First-principles data

## stannite CdCu2SiTe4 (space group I-42m)
r2SCAN results
electronic contribution to the dielectric constant from r2SCAN: 10.61